At the r2SCAN meta-GGA level, ordered Ga0.2Al0.8As (I-4m2, no. 119) shows a hole effective mass (harmonic mean over directions) of 0.241 m0.
According to GGA-PBEsol, SnGeSi6 (P-42m) (+2.4% biaxial strain in the (001) plane) (remark: without LO-TO splitting) has a highest phonon wavenumber at q = 0 (without LO–TO splitting) of 451 1/cm.
At the HSE06 hybrid DFT level, Cd3SSe2 (I-4m2, no. 119) shows a calculated min. direct gap of 1.628 eV.
According to HSE06 hybrid DFT, Ga2SSeTe2Zn (P1, no. 1) (biaxial ε_∥ = -0.8%, (100) plane) has a calculated min. direct gap of 1.888 eV.
At the HSE06 hybrid DFT level, lithium tetraiodoaluminate (I-4, no. 82) (biaxial ε_∥ = -0.5%, (100) plane) shows a calculated energy band gap of 4.83 eV.
According to TPSS, Li2SnPbSe3 (Cm) has a m_e* of 0.22 m0.
At the GGA-PBEsol level, Pd6Sc4TiV (C2/m, no. 12) shows a cell volume per atom of 16.6 Å³/atom.
According to r2SCAN meta-GGA, CsAgO2 (Pmmm) has a formation energy of -0.71 eV per atom.
At the HSE06 hybrid DFT level, Br5Cs4Tl (I4, no. 79) shows a cell volume per atom of 47.6 Å³/atom.
At the r2SCAN+D3(BJ) level, Lu3ScC2F4 (Cm) shows a cell volume per atom of 14.3 Å³/atom.
According to r2SCAN+SOC, Ag2LaPt3 (Cmmm, no. 65) has a cell volume per atom of 19.5 Å³/atom.
At the DD-r2SCANH level, 10H-SiC (P3m1) (+1% biaxial strain in the (10-10) plane, other dimensions held) shows a calculated min. direct gap of 4.447 eV. Experimentally, unstrained SiC (3C, F-43m) has a smallest direct gap of 6.0 eV (298 K).
At the rVV10 level, TiZrSSe3 (P3m1) (remark: without LO-TO splitting) shows a highest phonon wavenumber at q = 0 (without LO–TO splitting) of 303 1/cm.
According to PET-MAD-S 1.6 (machine-learned potential), I6In2RbSc (R3, no. 146) has a formation energy of -1.24 eV per atom.
According to HSE06 hybrid DFT, CsRbLi2Se2 (P4mm) has a Θ_D (elastic) of 192.8 K.
According to PET-MAD-S 1.6 (machine-learned potential), OsB (Immm) has a cell volume per atom of 10.5 Å³/atom.
According to PET-OMat-S (machine-learned potential), Ir6RhTi (Fm-3m, no. 225) has a polycrystalline shear modulus in the Voigt-Reuss-Hill approximation of 173.7 GPa, a Young's modulus (Voigt–Reuss–Hill average) of 436.5 GPa, a C11 of 465.0 GPa, a C12 of 215.6 GPa, a C44 of 216.9 GPa and a Poisson's ratio (Hill) of 0.257.
According to DSH, AsGa4In3P6 (R3m, no. 160) (biaxial ε_∥ = -3%, (0001) plane) has a calculated energy band gap of 1.72 eV.
At the DFT-LDA level, monoclinic arsenic triselenide (P21/c, no. 14) ([001] axis strained uniaxially by -1%) (remark: doubtful: it relaxed to a cell whose proportions differ from the given one's by over 8%) shows a total energy per atom referenced to zero strain of 0.680 meV/atom and a σ (uniaxial, tension positive) of -0.920 GPa.
At the HSE06 hybrid DFT level, NbCoSi (P4/nmm) shows a formation energy of -0.59 eV per atom.
At the GGA-PBEsol level, GaSiSrZn2 (I4mm, no. 107) ([100] axis strained uniaxially by +1.6%) (remark: without LO-TO splitting) shows a highest phonon wavenumber at q = 0 (without LO–TO splitting) of 318 1/cm.
At the GGA-PBEsol level, CdTi3Zn2 (Cmmm, no. 65) shows an aggregate compressional wave velocity V_P of 4.941 km s⁻¹, a speed of sound (shear waves, polycrystal) of 2.454 km s⁻¹ and a Θ_D (elastic) of 326.1 K.
According to GGA-PBEsol, MgPb3Se3Te (R3m, no. 160) has a m_e* of 0.36 m0.
At the SevenNet-0 (machine-learned potential) level, AgCsMgSe2 (Cmme, no. 67) shows a cell volume per atom of 31.9 Å³/atom.